First-principles data

With r2SCAN with HSE06 band edges, we obtain for Li on Ca's site in rhombohedral Ca3SiO5 in R3m (site 9b at 0.18 0.82 0.55) (remark: further charges may be stable; The perfect crystal gains by a distortion that a defect or a carrier set off in another calculation, so it is probably unstable at 0 K, and these numbers are for the undistorted form) a transition level above valence band (0/-1) of 1.44 eV and a transition level below conduction band (0/-1) of 3.39 eV.

With r2SCAN+rVV10, we obtain for Bi₄Sc₅Te(1 1 0) in I4/m (a half-occupied layer of ScTe termination above ScBi) a work function of 3.61 eV.

With r2SCAN with HSE06 band edges, we obtain for a Ge dopant on a Si site in RuFeTiSi in F-43m (in the growth that favours it most) a formation energy with Fermi level at valence band top (charge 0) of 0.35 eV.

With r2SCAN with HSE06 band edges, we obtain for a F dopant on an O site in Na₂KBO₃ in Pmmn (site 2b at 0.25 0.75 0.96) a unpaired electrons (charge +1) of 0.00, a unpaired electrons (charge 0) of 1 and a unpaired electrons (charge -1) of 0.00.

Calculations on a (0 0 1) slab of SI₂O₆ (iodosyl sulfate) in C2/c (O termination above 2 O, from the bulk band edges) with hybrid DFT (HSE06) yield an electron affinity of 4.93 eV.

With DFT (r2SCAN), we obtain for InAuLa(0001) in P-62m (Au₂In₃ termination above La₃Au) a work function of 4.34 eV.

With DFT (r2SCAN), we obtain for a self-trapped hole in spinel ZnIn2O4 in Fd-3m a trapping energy of 0.20 eV, a level above valence band of 0.83 eV and a distortion energy of 0.63 eV.

Calculations on a Mo dopant on a vanadium site in WV₂O₈ in Cm (site 2a at 0.38 0 0.21) with r2SCAN with HSE06 band edges (remark: further charges may be stable; Its formation energy is below zero at every Fermi level, so either the crystal takes up this defect in bulk, or a competing phase that would limit it isn't listed) yield a unpaired electrons (charge +1) of 0.00 and a unpaired electrons (charge 0) of 1.

With DFT (r2SCAN), we obtain for double perovskite strontium copper tellurate(0 0 1) (a half-occupied layer of Sr termination above O, from the bulk band edges) an electron affinity of 2.23 eV.

Calculations on filled skutterudite Ru₄ThP₁₂(2 1 1) (P termination above ThRu (out of ThRu₂) and P, from the bulk band edges) with DFT (r2SCAN) yield an electron affinity of 3.89 eV.

With r2SCAN+rVV10 with HSE06 band edges, we obtain for a vanadium dopant on a La site in AuLaBaTeSe₂ in Cmcm (in the growth that favours it most) (remark: further charges may be stable) a formation energy with Fermi level in mid gap of 0.88 eV.

Calculations on a Sr dopant on an In site in cubic indium phosphide in F-43m (in the growth that favours it most) with r2SCAN+rVV10 with HSE06 band edges yield a formation energy with Fermi level in mid gap of 2.33 eV.